Computed values

Calculations on the reaction C2H3O2* + H2O → AcOH + OH* at a full inhibitor layer of acetic acid (bound by AcOH + OH* → C2H3O2* + H2O; 3.9 per nm²) on non-crystalline Ta<sub>2</sub>O<sub>5</sub> with 4.7 surface OH groups per square nanometer (slab cell with a surface area of 1.27 nm²) with r2SCAN+rVV10 (remark: this method missed its lab check on layers' densities and losses; one patch of a glass that a learned potential made; the reference surface relaxed to a lower form; the slab has a lower form) yield a transition-state energy (relative to the separated reactants) of -0.85 eV, a reaction energy (from the separated reactants to the adsorbed products) of -0.85 eV, a reaction energy (from the separated reactants to the separated products) of 0.61 eV and a desorption energy of the gaseous product of 1.47 eV. With r2SCAN+rVV10, we obtain for the reaction Ru(tmm)(CO)3 → Ru(tmm)(CO)2* + CO (Ru(tmm)(CO)3 = tricarbonyl(trimethylenemethane)ruthenium) at a full inhibitor layer of methanesulfonic acid (bound by MeSO3H + OH* → CH3SO3* + H2O; 0.7 per nm²) on methylated amorphous SiO2 (a model of SiOCH), with 2.8 Si-CH3 and 1.4 OH per nm² (1.45 nm² cell) (remark: not checked against measurements; one patch of a glass that a learned potential made; the slab may have a lower form) a transition-state energy (relative to the separated reactants) of 1.35 eV, an activation barrier (from the adsorbed state) of 1.82 eV, a shift of the transition-state energy by the inhibitor (inhibited less uninhibited surface, each at its best site) of 0.15 eV, a reaction energy (from the separated reactants to the adsorbed products) of 1.16 eV and a reaction energy (from the separated reactants to the separated products) of 1.38 eV. Calculations on the reaction Si-H + HF → Si-F + H2 of one molecule with one Si-H bond in amorphous H<sub>12</sub>Si<sub>108</sub> (a-Si:H, 10 at.% H) (at one 1.49 Å bond picked for a low transition state, with the attacked Si bonded to H at 1.49, H at 1.49, Si at 2.30 and Si at 2.30 Å, and the leaving H to Si at 1.49 Å, the 2nd of 2 such) with PBE0-D3(BJ) on r2SCAN+rVV10 geometries (remark: barely checked against measurements; a learned potential made the glass; other bonds change too; some cells of the glass have a lower form; probably about 0.2 eV too low, to judge by coupled cluster on molecules; the highest of 2 saddles) yield a transition-state energy (relative to the free gas and the empty glass) of 1.17 eV. Calculations on the reaction P-O + HCl → P-Cl + H-O of one molecule with one P-O bond in P2O5-SiO2 glass with an atomic ratio Si:P of 8:1 (model composition Si<sub>32</sub>P<sub>4</sub>O<sub>74</sub>) (avg. over 3 typical bond sites) with r2SCAN+rVV10 (remark: barely checked against measurements; the glass is a bond-switching model; probably about 0.2 eV too low, to judge by coupled cluster on molecules; at some sites a higher saddle may lie on the way) yield a transition-state energy (relative to the free gas and the empty glass) of 2.18 eV and an activation barrier (from the molecule's lowest state beside the bond) of 2.64 eV. Calculations on the reaction Si-H + HBr → Si-Br + H2 of one molecule with one Si-H bond in hydrogenated a-SiCN containing 39 atom % H (Si<sub>36</sub>N<sub>22</sub>C<sub>28</sub>H<sub>54</sub> supercell) (local environment of one typical 1.5 Å bond: 1 H, 1 N and 2 C around the attacked Si, 1 Si on the leaving H) with rev-vdW-DF2 on r2SCAN+rVV10 geometries (remark: barely checked against measurements; the glass is a bond-switching model; probably about 0.2 eV too low, to judge by coupled cluster on molecules) yield a transition-state energy (relative to the free gas and the empty glass) of 0.55 eV and an activation barrier (from the molecule's lowest state beside the bond) of 1.07 eV. With ωB97M-V//r2SCAN+rVV10, we obtain for the reaction O-H* + Hf(NMe2)4 → O-Hf(NMe2)3* + HNMe2 (Hf(NMe2)4 = tetrakis(dimethylamido)hafnium) at a full inhibitor layer of bis(dimethylamino)dimethylsilane (bound by SiMe2(NMe2)2 + H* → SiC4H12N* + C2H7N; 1.8 per nm²), less one molecule per cell, on amorphous Al2O3 with 7.2 OH per nm² (1.11 nm² cell) (remark: not checked against measurements; one patch of a glass that a learned potential made; the slab has a lower form) a transition-state energy (relative to the separated reactants) of -1.58 eV. Calculations on the reaction PH3(g) → PH2* + H* (dissociative adsorption) at the two atoms of one dimer (bare Si and bare Si) on clean Si(001)-2×1, with one C atom just under the site (2.36 nm² cell) with RPBE//r2SCAN+rVV10 (remark: r2SCAN+rVV10 missed its lab check on barriers) yield a transition-state energy (relative to the separated reactants) of 0.02 eV and a reverse barrier of 1.91 eV. With rev-vdW-DF2//r2SCAN+rVV10, we obtain for the reaction Ru(tmm)(CO)3 → C7H5O3Ru* + H* (by C-H scission; Ru(tmm)(CO)3 = tricarbonyl(trimethylenemethane)ruthenium) at a full inhibitor layer of benzenethiol (bound by PhSH → C6H5* + S* + ½ H2; 1.9 per nm²) on pristine Ru(0001) (slab cell with a surface area of 1.57 nm²) (remark: not checked against measurements; the inhibitors move aside, over an unknown barrier) a transition-state energy (relative to the separated reactants) of 1.22 eV, an activation barrier (from the adsorbed state) of 1.74 eV, a shift of the transition-state energy by the inhibitor (inhibited less uninhibited surface, each at its best site) of 4.25 eV and a reaction energy (from the separated reactants to the adsorbed products) of 0.86 eV. With r2SCAN+rVV10, we obtain for the reaction [C3H9O3Si]* + Hf(NMe2)4 → NMe2* + [C3H9O3Si]Hf(NMe2)3* (Hf(NMe2)4 = tetrakis(dimethylamido)hafnium) at a full inhibitor layer of trimethoxy(phenyl)silane (bound by SiPh(OMe)3 → SiC9H13O3* + ½ H2; 1.3 per nm²) on pristine W(110) (slab cell with a surface area of 1.48 nm²) (remark: not checked against measurements; from a constrained structure, not a true saddle) a transition-state energy (relative to the separated reactants) of 0.07 eV and an activation barrier (from the adsorbed state) of 1.16 eV. With r2SCAN+rVV10, we obtain for the reaction B-C + HF → B-F + H-C of one molecule with one B-C bond in amorphous SiBCN with 8% H (modelled as Si28B24N54C8H10) (lowest found in a search over such bonds) (remark: barely checked against measurements; the glass is a bond-switching model; this glass's gap and easiest reactions may be those of defects; probably about 0.2 eV too low, to judge by coupled cluster on molecules; the molecule may have easier ways to react) a transition-state energy (relative to the free gas and the empty glass) of 0.05 eV. With r2SCAN+rVV10, we obtain for the reaction [C4H12NSi]* + Ru(tmm)(CO)3 → [C4H12NSi]Ru(tmm)(CO)2* + CO (Ru(tmm)(CO)3 = tricarbonyl(trimethylenemethane)ruthenium) at a full inhibitor layer of bis(dimethylamino)dimethylsilane (bound by SiMe2(NMe2)2 + H* → SiC4H12N* + C2H7N; 1.9 per nm²) on disordered RuO2 layer on Ru(0001), with 3.8 OH per nm² (a model of ruthenium's native oxide) (1.57 nm² cell) (remark: not checked against measurements; an unconfirmed saddle; one patch of a glass that a learned potential made) a transition-state energy (relative to the separated reactants) of 1.49 eV and an activation barrier (from the adsorbed state) of 2.16 eV. Calculations on the reaction O-H* + HfCp2Cl2 → O-Hf(C5H5)Cl2* + CpH (HfCp2Cl2 = dichlorobis(cyclopentadienyl)hafnium) at a full inhibitor layer of butanethiol (bound by BuSH + OH* → C4H9S* + H2O; 3.3 per nm²), less one molecule per cell, on non-crystalline HfO<sub>2</sub> with 6.7 surface OH groups per square nanometer (slab cell with a surface area of 1.19 nm²) with optB88-vdW//r2SCAN+rVV10 (remark: not checked against measurements; from a constrained structure, not a true saddle; one patch of a glass that a learned potential made) yield a transition-state energy (relative to the separated reactants) of 0.14 eV, an activation barrier (from the adsorbed state) of 1.21 eV and a shift of the transition-state energy by the inhibitor (inhibited less uninhibited surface, each at its best site) of 0.87 eV. With r2SCAN+rVV10, we obtain for the reaction HfCl4 → HfCl3* + Cl* at a full inhibitor layer of (dimethylamino)trimethylsilane (bound by SiMe3(NMe2) → SiC5H14N* + ½ H2; 2.0 per nm²) on pristine Mo(110) (slab cell with a surface area of 1.54 nm²) (remark: not checked against measurements; other bonds change too; the inhibitors move aside, over an unknown barrier; the top may be a constrained point on the way into the layer) a transition-state energy (relative to the separated reactants) of -0.25 eV and a shift of the transition-state energy by the inhibitor (inhibited less uninhibited surface, each at its best site) of 2.93 eV. With HSE06-D3(BJ)//r2SCAN+rVV10, we obtain for the reaction Mo(C6H6)* + H2 → Mo(H2)* + C6H6 (with the co-reactant's H-H bond parted) on amorphous Si3N4 with 4.3 NH2 and 4.3 NH per nm², carrying the product of Mo(C6H6)2 → Mo(C6H6)* + C6H6 (slab cell with a surface area of 1.16 nm²) (remark: not checked against measurements; a higher saddle may lie on the way; a lower path may exist; a structure isn't fully relaxed; its edge-sharing tetrahedra may be unusually reactive; its electronic state is in doubt; one patch of a glass that a learned potential made; the precursor's own reaction is doubtful; the products lie above the transition state; the saddle may be that of another motion; the slab has a lower form) a transition-state energy (relative to the separated reactants) of 1.89 eV. With optB88-vdW//r2SCAN+rVV10, we obtain for the reaction O-H* + HfCp2Me2 → O-Hf(C5H5)2Me* + CH4 (HfCp2Me2 = bis(cyclopentadienyl)dimethylhafnium) on hydroxylated monoclinic ZrO2(-111), with 4.5 bridging OH per nm² (1.33 nm² cell) (remark: r2SCAN+rVV10 missed its lab check on barriers) a transition-state energy (relative to the separated reactants) of -0.68 eV. Calculations on the reaction O-H* + SiMe3(NMe2) → O-SiMe3* + HNMe2 (SiMe3(NMe2) = (dimethylamino)trimethylsilane) on hydroxylated wz-ZnO(0001) slab with a bridging OH surface density of 5.6 nm⁻² (slab cell with a surface area of 1.08 nm²) with optB88-vdW//r2SCAN+rVV10 (remark: r2SCAN+rVV10 missed its lab check on barriers; a lower path may exist; the polar slab has an unscreened field) yield a transition-state energy (relative to the separated reactants) of 0.02 eV. Calculations on the reaction B-O + NH3 → B-NH2 + H-O of one molecule with one B-O bond in BPSG dielectric containing three boron and two phosphorus atoms per 14 silicon atoms (represented by Si<sub>28</sub>B<sub>6</sub>P<sub>4</sub>O<sub>75</sub>) (for cleavage of an individual 1.38 Å B–O bond chosen for a low-lying transition state, target B bearing 3 O, departing O shared by 1 B and 1 P, bridging angle 140°) with r2SCAN+rVV10 (remark: barely checked against measurements; the glass is a bond-switching model; other bonds change too; probably about 0.2 eV too low, to judge by coupled cluster on molecules) yield a transition-state energy (relative to the free gas and the empty glass) of 0.05 eV and an activation barrier (from the molecule's lowest state beside the bond) of 1.01 eV. With r2SCAN on r2SCAN+rVV10 geometries, we obtain for the reaction Ga-O + H2 → Ga-H + H-O of one molecule with one Ga-O bond in amorphous InGaZnO4 (at one 1.84 Å bond picked for a low product, with the attacked Ga bonded to 4 O, and the leaving O to 2 Ga and 1 Zn at angles of 89° and 96° to the bond) (remark: barely checked against measurements; a learned potential made the glass; probably about 0.2 eV too low, to judge by coupled cluster on molecules; the search is unsure in glasses with a metal; reducing the cations instead may be far more favourable; leaves out any barrier to the bond's final parting) a transition-state energy (relative to the free gas and the empty glass) of 1.72 eV and an activation barrier (from the molecule's lowest state beside the bond) of 0.69 eV. Calculations on the reaction [C4H9S]* + SiH3(NiPr2) → NiPr2* + [C4H9S]SiH3 (SiH3(NiPr2) = (diisopropylamino)silane) at a full inhibitor layer of butanethiol (bound by BuSH → C4H9S* + ½ H2; 6.1 per nm²), less one molecule per cell, on pristine Cu(111) (slab cell with a surface area of 1.48 nm²) with optB88-vdW//r2SCAN+rVV10 (remark: not checked against measurements; a surface atom is drawn up, over an unknown barrier; from a constrained structure, not a true saddle) yield a transition-state energy (relative to the separated reactants) of 2.55 eV and an activation barrier (from the adsorbed state) of 3.30 eV. With rev-vdW-DF2//r2SCAN+rVV10, we obtain for the reaction O-[C6H11]* + MoO2Cl2 → O-MoOCl2(O[C6H11])* at a full inhibitor layer of 3-hexyne (bound by hexyne + H* → C6H11*; 2.7 per nm²) on non-crystalline TiO<sub>2</sub> with 4.1 surface OH groups per square nanometer (slab cell with a surface area of 1.46 nm²) (remark: not checked against measurements; an unconfirmed saddle; one patch of a glass that a learned potential made) a transition-state energy (relative to the separated reactants) of 0.44 eV and an activation barrier (from the adsorbed state) of 0.97 eV. With r2SCAN on r2SCAN+rVV10 geometries, we obtain for the reaction Si-O + HF → Si-F + H-O of one molecule with one Si-O bond in amorphous SiO<sub>2</sub> with one OH group per six Si atoms (Si<sub>36</sub>O<sub>75</sub>H<sub>6</sub> model) (attack on Si bonded to 4 O, cleaving one 1.62 Å bond to O that bridges 2 Si at 138°, site chosen for low product energy) (remark: barely checked against measurements; the glass is a bond-switching model; probably about 0.2 eV too low, to judge by coupled cluster on molecules) a transition-state energy (relative to the free gas and the empty glass) of 0.92 eV and an activation barrier (from the molecule's lowest state beside the bond) of 1.34 eV. Calculations on the reaction Si-H + HF → Si-F + H2 of one molecule with one Si-H bond in hydrogenated amorphous silicon-carbon alloy (a-SiC:H) with 42 at.% H (model composition Si<sub>40</sub>C<sub>44</sub>H<sub>60</sub>) (one 1.49 Å bond selected for low TS energy, d(Si–H) = 1.49 Å and d(Si–C) = 1.85, 1.93, 1.97 Å at the attacked Si, leaving H bonded to 1 Si) with r2SCAN+rVV10 (remark: barely checked against measurements; the glass is a bond-switching model; probably about 0.2 eV too low, to judge by coupled cluster on molecules) yield a transition-state energy (relative to the free gas and the empty glass) of 0.83 eV and an activation barrier (from the molecule's lowest state beside the bond) of 1.20 eV. With optB88-vdW//r2SCAN+rVV10, we obtain for the reaction [C6H5N]H* + Ru(EtCp)2 → [C6H5N]Ru(EtCp)* + EtCpH (Ru(EtCp)2 = bis(ethylcyclopentadienyl)ruthenium) at a full inhibitor layer of aniline (bound by aniline → C6H6N* + ½ H2; 2.0 per nm²) on pristine Co(0001) (slab cell with a surface area of 1.47 nm²) (remark: not checked against measurements) a transition-state energy (relative to the separated reactants) of 1.27 eV, an activation barrier (from the adsorbed state) of 2.56 eV, a reaction energy (from the separated reactants to the adsorbed products) of 1.12 eV and a reaction energy (from the separated reactants to the separated products) of 0.16 eV. Calculations on the reaction Si-CH3 + H2 → Si-H + CH4 of one molecule with one Si-CH3 bond in methylated silica glass (SiCOH) with three Si atoms per methyl group (simulation cell Si<sub>30</sub>C<sub>10</sub>O<sub>55</sub>H<sub>30</sub>) (lowest obtained in a survey of bonds of the same type) with rev-vdW-DF2 on r2SCAN+rVV10 geometries (remark: barely checked against measurements; the glass is a bond-switching model; probably about 0.2 eV too low, to judge by coupled cluster on molecules) yield a transition-state energy (relative to the free gas and the empty glass) of 2.75 eV. Calculations on the reaction Al-N + H2 → Al-H + H-N of one molecule with one Al-N bond in AlN glass (avg. over 2 typical bond sites) with r2SCAN on r2SCAN+rVV10 geometries (remark: barely checked against measurements; a learned potential made the glass; probably about 0.2 eV too low, to judge by coupled cluster on molecules; the search is unsure in glasses with a metal; many such bonds gave no path; the molecule may have easier ways to react; at some sites the attacked bond doesn't fully break) yield a transition-state energy (relative to the free gas and the empty glass) of 2.52 eV. With PBE0-D3(BJ) on r2SCAN+rVV10 geometries, we obtain for the reaction Si-O + HBr → Si-Br + H-O of one molecule with one Si-O bond in amorphous organosilicate dielectric (SiCOH) with a CH<sub>2</sub> bridge fraction of 0.25 (model composition Si<sub>32</sub>C<sub>16</sub>O<sub>48</sub>H<sub>32</sub>) (avg. over 3 typical bond sites) (remark: barely checked against measurements; the glass is a bond-switching model; probably about 0.2 eV too low, to judge by coupled cluster on molecules; at some sites the attacked bond doesn't fully break) a transition-state energy (relative to the free gas and the empty glass) of 1.48 eV and an activation barrier (from the molecule's lowest state beside the bond) of 1.44 eV. With rev-vdW-DF2//r2SCAN+rVV10, we obtain for the reaction PH3(g) → PH2* + H* (dissociative adsorption) at the two atoms of one dimer (bare Ge and bare Ge) on bare silicon (001) wafer surface, 2×1 reconstructed (lateral cell area of 2.36 nm²) (remark: r2SCAN+rVV10 missed its lab check on barriers) a transition-state energy (relative to the separated reactants) of -0.03 eV and a reverse barrier of 1.31 eV. Calculations on the reaction In-O + H2O → In-OH + H-O of one molecule with one In-O bond in In<sub>2</sub>O<sub>3</sub> glass (breaking one 2.07 Å bond picked so that both TS and product lie low in energy, where the target In has 5 bonds to O and the outgoing O has 3 to In, the breaking one meeting the others at 90° and 143°) with r2SCAN+rVV10 (remark: barely checked against measurements; a learned potential made the glass; other bonds change too; probably about 0.2 eV too low, to judge by coupled cluster on molecules; the search is unsure in glasses with a metal; the attacked bond doesn't fully break; a higher saddle may lie on the way) yield a transition-state energy (relative to the free gas and the empty glass) of 0.23 eV. Calculations on the reaction [C2H6N]* + Ru(EtCp)(dmpd) → dmpd* + [C2H6N]Ru(EtCp)* (Ru(EtCp)(dmpd) = (2,4-dimethylpentadienyl)(ethylcyclopentadienyl)ruthenium) at a full inhibitor layer of bis(dimethylamino)dimethylsilane (bound by SiMe2(NMe2)2 → SiC4H12N* + C2H6N*; 1.1 per nm²), less one molecule per cell, on bare TiN(100) surface (slab cell with a surface area of 1.78 nm²) with optB88-vdW//r2SCAN+rVV10 (remark: not checked against measurements; a structure isn't fully relaxed; from a constrained structure, not a true saddle; its electronic state is in doubt) yield a transition-state energy (relative to the separated reactants) of 2.73 eV and an activation barrier (from the adsorbed state) of 4.02 eV.